Q: What does r²SCAN give for Be2Co (#227)?
A: The formation energy per atom is -0.19 eV/atom.

Q: What does r²SCAN give for Nb2TaB2 (#127)?
A: The calculated density is 10.18 g/cm^3, the energy above the lowest-energy combination of other phases is -5 meV atom⁻¹, the E_coh is 7.34 eV/atom and the total density of states (TDOS) at EF is 0.26 per eV per atom.

Task: estimate the r²SCAN result for In3AlP4 (P-43m).
Answer: G-modulus 38 GPa and Young's modulus E 97 GPa

Task: estimate the GGA-PBEsol result for chalcopyrite magnesium silicon arsenide (carriers: holes, per-atom: 0.1).
Answer: critical temperature for superconductivity with p-type doping of 0.1 holes per atom 5.5 K, superconducting Tc from an anisotropic calculation at a hole concentration of 0.1 per atom 6.0 K, e-ph coupling parameter with 0.1 electrons removed per atom 0.85 and electron-phonon-coupling-weighted log-average phonon energy at a hole concentration of 0.1 per atom 10.1 meV

Q: What does r²SCAN give for ZnNi3 (#221)?
A: The largest atomic magnetic moment is 0.54 μ_B, the saturation magnetisation μ_0M_s is 0.39 T, the abs((N_↑ − N_↓)/(N_↑ + N_↓)) at EF is 57 % and the energy by which FM order is favored over the best competing order is 49 meV per magnetic atom.

Q: What does r²SCAN give for ordered Mg0.5Zn0.5O (#166)?
A: The κL along a at room temperature (BTE, r2SCAN) is 12.19 W/(m K), the BTE-calculated b-direction phonon thermal conductivity κph at room temperature in r2SCAN is 12.19 W/(m K), the c-axis lattice thermal conductivity at room temperature from the Boltzmann transport equation with r2SCAN is 9.80 W/(m K), the r2SCAN BTE mean free path Λ50 at 50% thermal conductivity accumulation at room temperature is 16.6 nm, the average lattice thermal conductivity κL at room temperature without isotope scattering (Boltzmann transport equation, r2SCAN) is 11.69 W/(m K) and the 4ph scattering rate Γ_4ph normalised by the total rate for heat-carrying modes at room temperature (BTE with r2SCAN force constants) is 10.0 %.

Q: What does r2SCAN+rVV10 give for NaGe2N3 (#36)?
A: The computed direct gap Eg^dir is 3.26 eV.

Task: estimate the r²SCAN result for AlZnAsS (#160).
Answer: atomic volume 21.6 Å³/atom

Q: What does r2SCAN+U give for trirutile-type nickel(II) antimonate (remark: with a line 98% as strong at 476 cm⁻¹)?
A: The phonon frequency with the largest IR intensity is 658 cm⁻¹.

Task: estimate the HSE06, on the structure from r2SCAN+rVV10 result for Ga2Te5 (C2/m).
Answer: ε∞ (HSE06) 11.70

Task: estimate the r²SCAN result for Sc3In5 (Cmmm).
Answer: magnetization M 0.00 μB per atom

Q: What does HSE06 with spin-orbit coupling where it matters, averaged at 300 K, over all directions give for rhombohedral lanthanum tungsten nitride (carriers: holes)?
A: The average hole effective mass (HSE06) is 1.33 m_e.

Q: What does r²SCAN give for the (11-22) surface of Hf6ON2 (P-31m)?
A: The surface energy σ is 2.37 J/m2.

Q: What does r²SCAN give for the (111) surface of Cd6PtO8 (Fm-3m) (remark: may be polar)?
A: The surface energy σ is 1.36 J/m2.

Task: estimate the r2SCAN+DMFT at 600 K with a fixed double counting result for Co12DyB6 (#166).
Answer: relative resistivity variation (assumed scattering rate 1/τ → 0.1/τ) 57 %

Q: What does r²SCAN give for Cr2MnSe4 (30-1) (#12) (remark: may be polar)?
A: The surface energy σ is 0.57 J/m2.